Computed values

Task: estimate the DFT (PBEsol) result for ZnSc2SnO6 (No. 146).
Answer: m_e* 0.44 m0

Task: estimate the DFT (r2SCAN) result for Lu2Ni3MnGe4 (P-4m2) (remark: doubtful).
Answer: volume per atom 15.8 Å3/atom

Q: What does HSEsol give for CaRu2BSi2 (No. 123)?
A: The calculated electronic band gap is 0.00 eV.

Task: estimate the DFT-LDA result for MnAu6Ag2 (No. 12) ((100)-plane biaxial strain: -2.4%) (remark: doubtful).
Answer: spin polarisation near the Fermi level -3.17 %

Task: estimate the DFT (PBEsol) result for ZrGeO4 (P4/nbm) (-1% biaxial strain in the (001) plane).
Answer: m_e* 0.96 m0

Q: What does DFT (PBEsol) give for Ta3Ge (No. 82)?
A: The bulk elastic modulus is 213 GPa.

Task: estimate the SCAN result for TaTiMoPd (No. 99) (+4.5% [100]/[001] shear strain).
Answer: near-Fermi-level density of states (DOS, window half-width ≈ 0.2 eV) 0.709 states/eV per atom and average v_F 3.563 10⁵ m/s

Q: What does MS0 give for iron digermanide (FeGe2) (No. 123) (spin polarization neglected)?
A: The volume per atom is 14.0 Å3/atom.